First-principles data

α-gallium(III) nitride, Mn incorporated on the Ga sublattice paired with O incorporated on the N sublattice (Mn_Ga–O_N), charge +1, spin 2, about Cs symmetry, nucleus: Mn with 3 N at 1.93 to 1.94 Å and 1 O at 2.15 Å, part of the defect and with the most spin
functional: PBEsol on HSE06 geometries
remark: transition-metal guests' couplings missed their lab check; the orbital term is left out, and may be large
⁵⁵Mn isotropic hyperfine coupling constant: -52.8 MHz
⁵⁵Mn anisotropic hyperfine coupling b (A∥ = a + 2b): 22.0 MHz

indium gallium zinc oxide (InGaZnO4) [No. 10], Mn incorporated on the Ga sublattice (Mn_Ga), Ga and Zn ordered in rows, charge -1, spin 5/2, about Cs symmetry, nucleus: Mn with 5 O at 2.06 to 2.27 Å, part of the defect and with the most spin
functional: HSE
remark: transition-metal guests' couplings missed their lab check; the orbital term is left out, and may be large
⁵⁵Mn isotropic hyperfine coupling constant: -149 MHz
⁵⁵Mn anisotropic hyperfine coupling b (A∥ = a + 2b): 0.78 MHz